r2SCAN on HSE06 geometries gives the O self-interstitial (O_i) in B1 MgO (charge +1, spin 1/2, about C2h symmetry, nucleus: O with 1 O at 1.32 Å and 3 Mg at 1.95 to 2.12 Å, part of the defect and with the most spin, mean of 2 alike) (remark: the sign means little, as η is near 1) a quadrupole coupling eQVzz/h of ¹⁷O of 13.7 MHz.
HSE06 hybrid DFT gives a near-interface Si dangling bond with one Ge and two Si back-bonds under HfO2/SiO2 on Si-strained Si0.75Ge0.25(001) (0.4 Å into the Si0.75Ge0.25 from interface 1, the upper (001) face of Si0.75Ge0.25 against SiO2, total charge +1, reaction: Si-H + H on an anion → bare Si + H2) (remark: one path at one site in one model; this method missed its lab check) a reverse barrier of 0.85 eV.
HSE06 hybrid DFT gives defect complex of Sn_Ga and F near the interface of amorphous Al2O3 on amorphous InGaZnO4 (z = 0.6 Å into amorphous InGaZnO4, with z = 0 at interface 1) (remark: one site in one model) a net spin moment (charge state 0) of 0.00 μB.
rev-vdW-DF2//r2SCAN+rVV10 predicts that the reaction [C2H4O]H* + MoO2Cl2 → [C2H4O]MoO2Cl* + HCl at a full inhibitor layer of ethanol (bound by EtOH → C2H5O* + ½ H2; 4.2 per nm²), less one molecule per cell, on clean Pt(111) (simulation cell cross-section 1.67 nm²) (remark: not checked against measurements) has a reaction energy (from the separated reactants to the adsorbed products) of -0.14 eV and a reaction energy (from the separated reactants to the separated products) of -0.10 eV.
harmonic transition-state theory on RPBE//rev-vdW-DF2 predicts that the reaction Ni(Me-amd)* → Ni* + Me-amd* on Al/Ni-terminated NiAl(110) precovered with 12.8 Al per nm² (0.94 nm² cell, Me-amd: N,N'-dimethylacetamidinate) (remark: the surface itself rearranges) has a log10 of the forward rate constant in s⁻¹ (200 °C) of 9.7, a log10 of the forward rate constant in s⁻¹ (300 °C) of 10.1, a log10 of the forward rate constant in s⁻¹ (400 °C) of 10.4 and a log10 of the backward rate constant in s⁻¹ (300 °C, per site at unit coverages) of 13.1.
r2SCAN+rVV10//rev-vdW-DF2 predicts that the Co(CH2CCH2)(CO)3* fragmentation step giving Co(CH2CCH2)(CO)2* + CO* on an Co(0001) slab (remark: the same calculation in rev-vdW-DF2 missed its lab check; its magnetic state may differ from rev-vdW-DF2's) has an activation barrier from the adsorbed reactant of 0.27 eV.
HSE06 on r2SCAN geometries predicts that an O atom (bonded to 1 In, 1 Ga and 2 Zn; 3.96 Å from the defect) at an O vacancy holding one H (charge +1; as H on metal; the missing O was bonded to 2 In, 1 Ga and 1 Zn; nearest metals Ga at 1.8 Å, In at 2.2 Å, In at 2.6 Å, Zn at 3.6 Å and Zn at 3.7 Å) in low-density amorphous structure of InGaZnO4 at 5.53 grams per cubic centimetre (remark: such values missed their lab check; a learned potential made the glass; includes a lasting rearrangement of the glass) has a quadrupole coupling C_Q of ¹⁷O of 3.78 MHz.
r2SCAN meta-GGA gives a Mg dopant on a Si site adjacent to a N dopant on a C site (MgSi–NC) in 4H-SiC (4H polytype, charge -1, Cs symmetry, local vibrational mode: the 2nd highest of 2, in a phonon gap) an angle of the motion from the c axis (for the defect's N) of 24 degrees.
harmonic transition-state theory on optB88-vdW//rev-vdW-DF2 predicts that the reaction Ru(tmm)(CO)* → Ru(tmm)* + CO* on Ru(0001) (tmm: trimethylenemethane) (remark: the same calculation in rev-vdW-DF2 missed its lab check on barriers) has a log10 of the forward rate constant in s⁻¹ (200 °C) of 8.3, a log10 of the forward rate constant in s⁻¹ (300 °C) of 9.1, a log10 of the forward rate constant in s⁻¹ (400 °C) of 9.7 and a log10 of the backward rate constant in s⁻¹ (300 °C, per site at unit coverages) of 10.6.
PBEsol + Boltzmann transport with a constant mean free path predicts that Hf2Si (I4/mcm) (geometry optimized at the r²SCAN level) (remark: not checked against measurements) has a transverse orbital magnetoresistance Δρ/ρ (averaged over three axes, with field times mean free path at 100 T nm) of 1.9 %, a transverse orbital magnetoresistance Δρ/ρ (averaged over three axes, with field times mean free path at 1000 T nm) of 57 %, a longitudinal orbital magnetoresistance Δρ/ρ (averaged over three axes, with field times mean free path at 100 T nm) of 0.73 % and a longitudinal orbital magnetoresistance Δρ/ρ (averaged over three axes, with field times mean free path at 1000 T nm) of 13 %.
transition-state theory on PBEsol with r2SCAN+rVV10's prefactor gives a single molybdenum adatom on W(110) whose surface layer is a quarter Ir (remark: not checked against measurements; the added element's arrangement is assumed) a rate per path of hopping in the easiest direction (25 °C) of 5.2e-10 s⁻¹, a rate per path of hopping in the easiest direction (100 °C) of 1.3e-05 s⁻¹, a rate per path of hopping in the easiest direction (250 °C) of 1.2 s⁻¹ and a rate per path of hopping in the easiest direction (400 °C) of 730 s⁻¹.
RPBE//r2SCAN+rVV10 predicts that the reaction O-H* + HfCp(NMe2)3 → O-Hf(NMe2)3* + CpH (first ligand exchange) on hydroxylated α-cristobalite SiO2(101) with 4.9 single silanols per nm² (periodic surface cell, 1.63 nm²) (remark: r2SCAN+rVV10 missed its lab check on barriers; a higher saddle may lie on the way) has an activation barrier (from the adsorbed state) of 1.16 eV and a transition-state energy (relative to the separated reactants) of 1.55 eV.
transition-state theory on r2SCAN+rVV10 predicts that the reaction [C4H7O]* + Mo(NtBu)2(NMe2)2 → NMe2* + [C4H7O]Mo(NtBu)2(NMe2)* (Mo(NtBu)2(NMe2)2 = bis(tert-butylimido)bis(dimethylamido)molybdenum) at a full inhibitor layer of butanal (bound by butanal → C4H7O* + ½ H2; 5.9 per nm²) on clean Mo(110) (supercell area 1.54 nm², p_gas = 10 Pa) (remark: not checked against measurements; a structure isn't fully relaxed; from a constrained structure, not a true saddle; the final products' energy is unknown; with estimated vibrations) has a log10 of the net rate per site in s⁻¹, ignoring competing reactions (150 °C) of -71.2, a log10 of the net rate per site in s⁻¹, ignoring competing reactions (250 °C) of -58.8 and a log10 of the net rate per site in s⁻¹, ignoring competing reactions (350 °C) of -50.4.
DFT (PBEsol) predicts that polar o-HfO2 co-doped with cation-site La (3.12%) and anion-site F (1.56%) (fully relaxed, one Hf31LaO63F special quasirandom structure (SQS), single-domain, x_1 along the long axis and x_3 along P, with P referenced to fluorite) (remark: not checked against measurements) has an elastic constant C44 of 88 GPa, an elastic constant C55 of 89 GPa and an elastic constant C66 of 127 GPa.
optB88-vdW on rev-vdW-DF2 geometries gives an ordered monolayer of the phosphonic acid C18H39O3P (R-PO(OH)2 → RPO3H* + H*, R = octadecyl, H* on a surface anion) on bare rutile SnO2(110) (coverage 4.66 molecules nm⁻², 2 per surface cell) (remark: this kind of calculation missed its lab check; sensitive to the slab's thickness; such changes were mostly too negative; not every molecule is bonded to the surface; protons moved, so the layer isn't quite the equation's product) a change in work function on coating (the step in the vacuum level, with no band bending) of -2.10 eV.
r2SCAN meta-GGA gives an In atom (neighbours O at 2.07, 2.12, 2.21, 2.23, 2.24 and 2.40 Å; nearest metal Ga at 3.03 Å; 2.66 Å from the defect) at interstitial H (charge +1; as a hydroxyl; nearest metals In at 2.7 Å, Ga at 2.9 Å, In at 2.9 Å, Ga at 3.2 Å and Ga at 3.3 Å) in amorphous mixed oxide of indium, gallium and zinc in the atomic proportions 1:2:1 (remark: not checked against measurements; a learned potential made the glass; includes a lasting rearrangement of the glass; without the cell's charged background, about 0.2 eV higher per unit of positive charge; with the core hole its sign may differ) an initial-state In 1s binding-energy shift (relative to its element's mean in the defect-free film) of 0.02 eV and an initial-state In 1s binding-energy shift (relative to the same atom without the defect) of -0.33 eV.
HSE06 ΔSCF on r2SCAN+rVV10 geometries gives a C atom (bonded to 3 C and Ga; one of 3 alike) of gaseous tris(tert-butyl)gallium (Ga(tBu)3) (isolated-molecule calculation) (remark: its lab check passed, but lacked some of these elements) a core-level C 1s binding energy (from the vacuum level, calibrated to one measured line) of 289.57 eV and a core-level C 1s binding-energy shift (relative to C bonded to 4 H in gaseous CH4) of -1.27 eV.
r2SCAN + T-matrix and Boltzmann transport gives Te on C's site in C (Fd-3m) (charge -1, 1 unpaired electron, Te relaxed off the site, no free-carrier scattering, 1e20 defects/cm³, 300 K, relaxation-time approximation) (remark: this method missed its lab check on dopants that give free carriers; leaves out scattering by the defect's spin or reorientation) a phonon frequency (below which 50% of the heat is carried) of 8.9 THz and a phonon mean free path (below which 50% of the heat is carried) of 130 nm.
ωB97M-V//ωB97X-D3(BJ) predicts that the gas-phase dissociative electron attachment e⁻ + Zr(OEt)2 → Zr(OEt)⁻ + OEt (remark: not checked against measurements; a ground state's spin is unsure; spin-contaminated; a structure keeps a stray imaginary mode) has a thermochemical threshold energy at 0 K of 4.49 eV.
rev-vdW-DF2 predicts that the reaction SiF2N(CH3)2* → SiFN(CH3)2* + F* on Si-terminated CoSi2(111) has a Si-F distance in the transition state (breaking bond) of 2.31 Å, a magnitude of the transition state's imaginary frequency (rigid slab) of 157 cm-1, a net Bader charge on the adsorbate in the transition state of -0.62 e and a zero-point correction to the forward barrier of -0.05 eV.
scalar-relativistic CCSD(T) gives a neutral Ti atom interacting with a neutral Mn atom in vacuum (lowest potential curve found, separated-atom asymptote set to zero) (remark: not checked against measurements) an interaction energy (0.25 Å apart) of 6364.3 eV, an interaction energy (0.3 Å apart) of 4078.9 eV, an interaction energy (0.35 Å apart) of 2729.6 eV, an interaction energy (0.4 Å apart) of 1908.9 eV, an interaction energy (0.45 Å apart) of 1389.2 eV and an interaction energy (0.5 Å apart) of 1030.7 eV.
DFT (PBEsol) gives Pd_6 on clean monoclinic HfO2(-111) (lowest-energy isomer identified, without surface reaction) (remark: the same calculation in r2SCAN+rVV10 missed its lab check; rests on an intact structure that is metastable against reacting with the surface) a binding energy per atom against isolated adatoms (positive if bound) of 0.78 eV, an energy to detach one atom as an isolated adatom of 0.86 eV, an energy per atom relative to the bulk metal of 1.36 eV, a binding energy per atom against free atoms (positive if bound) of 3.09 eV, an energy to split into adsorbed clusters of 4 and 2 atoms of 1.81 eV and an energy to split into adsorbed clusters of 3 and 3 atoms of 2.38 eV.
rev-vdW-DF2//r2SCAN+rVV10 predicts that Si2Cl6 adsorbed on fluorinated α-Al2O3(0001), with 15.3 bridging F per nm² (coverage 0.73 per nm², intact) (remark: not checked against measurements) has an adsorption energy (negative if bound) of -0.35 eV.
r2SCAN+rVV10 on rescaled rev-vdW-DF2 geometries gives N_ad on the (111) face of Cu (most favorable site, 2.0 N atoms nm⁻²) (remark: the same calculation in rev-vdW-DF2 missed its lab check on pure metals) an adsorption energy (N taken from gaseous NH3 minus 3/2 H2, negative if exothermic) of 2.28 eV.
LAK on r2SCAN geometries gives an O atom (neighbours Zn at 1.90 Å (which has 4 O), Zn at 1.94 Å (4 O), Zn at 1.99 Å (4 O), Zn at 2.27 Å (4 O); 2.21 Å from the defect) at an O vacancy (charge +1; the missing O was bonded to 1 Ga and 3 Zn; nearest metals Zn at 1.7 Å, Zn at 2.0 Å, Zn at 2.6 Å, Ga at 2.7 Å and Ga at 3.4 Å) in amorphous mixed oxide of indium, gallium and zinc in the atomic proportions 1:3:6 (remark: a learned potential made the glass; this form is never the stable one in HSE06) a net s spin on the atom (in its PAW sphere) of 0.007 electrons and a net p spin on the atom (in its PAW sphere) of 0.043 electrons.
LC-ωPBE-D3(BJ)/SMD//B3LYP-D4 gives the H2SO4-assisted Si-O hydrolysis step in aqueous etching of SiO2 (modeled by the Si(OH)2F-OSiH3 cluster) (3 additional explicit water molecules, 1 M preassociated etchant, associative pathway) (remark: this method missed its lab check; the change with temperature is unreliable) a log10 of the Eyring rate per bond in s⁻¹ (80 °C, 1 mol/L of preassociated etchant) of 1.0 and a log10 of the Eyring rate per bond in s⁻¹ (160 °C, 1 mol/L of preassociated etchant) of 1.2.
HSE06 ΔSCF on r2SCAN+rVV10 geometries gives a surface N atom (bonded to 3 Si; 2.7 Å below the surface's top heavy atom; one of 12 alike) of β-Si3N4(0001) with 6.0 F and 6.0 NH per nm² (remark: its lab check passed, but had no case like this) a core-level N 1s binding energy (from the vacuum level, calibrated to one measured line) of 402.82 eV.
TASK on r2SCAN geometries gives F-doped In2O3 (Ia-3, 4.17% of O sites substituted, 1.9×10²¹ cm⁻³) (periodic neutral impurities, r2SCAN lattice of the undoped host, spin-orbit coupling neglected) (remark: not checked against measurements) a band velocity relative to the undoped band's (corrected for the array's band folding, at the Fermi surface) of 1, a spectral weight kept by the unfolded band (at the Fermi surface) of 99 %, a share of the band on F (at the Fermi surface) of 0.9 % and a share of the band on the replaced atom before doping (at the Fermi surface) of 1.9 %.
r2SCAN+rVV10 on rescaled PBEsol geometries gives the (430) surface of RuAl (Pm-3m) (unreconstructed, vicinal to (110), lowest-energy edge termination in PBEsol at midway chemical potentials, whose least coordinated atom is Al with 8 neighbours, with 0.5 more Al atoms per period than the crystal and its terraces would have) (remark: not checked against measurements) a surface energy (chemical potentials midway between the pure elements' limits) of 2.6 J/m2.
rev-vdW-DF2 gives SiF/Ti5Si3(0001) with mixed Si/Ti termination (remark: the program warned about an electronic state) a net Bader charge on the adsorbate of -0.70 e, a work function change on adsorption (one adsorbate per 1.44 nm²) of 0.35 eV and a highest harmonic wavenumber of the adsorbate of 810 cm-1.
RPBE//r2SCAN+rVV10 gives the reaction OH* + aniline → NHPh* + H2O (surface group's replacement) on hydroxylated bixbyite In2O3(111) with 3.4 bridging OH/nm² (periodic surface cell, 1.78 nm²) (remark: not checked against measurements) an adsorption energy before reaction (negative if bound) of 0.22 eV and a reaction energy (from the separated reactants to the separated products, at the best site found) of 0.96 eV.
DFT (PBEsol) predicts that brookite TiO2 with 2 Ba for Ti and 2 O vacancies in 8 formula units (most stable configuration found, fully relaxed cell) (remark: the same calculation in r2SCAN+rVV10 missed its lab check; the rutile cell is probably only metastable; the rutile cell is partly reconstructed; the brookite cell is probably only metastable; the brookite cell is partly reconstructed; these methods wrongly put other TiO2 phases below rutile; the brookite cell's phonons weren't tested) has an energy relative to the rutile phase of -139.7 meV per formula unit.